First-principles data

crystal	space group	system	theory	remark	result
Ga2AlNAs2	P3m1	-	HSE06	-	elastic constant C33 201.3 GPa; elastic constant C44 41.38 GPa; Poisson's ratio (Hill average) 0.321; Vickers hardness (empirical estimate) 5.412 GPa; longitudinal speed of sound in a polycrystal 5.295 km/s; transverse speed of sound in a polycrystal 2.720 km/s
Ga2S2Se	Cc	(001)-plane biaxial strain: -3%	PET-OMat-S (machine-learned potential)	without LO-TO splitting	highest zone-center phonon 382 cm-1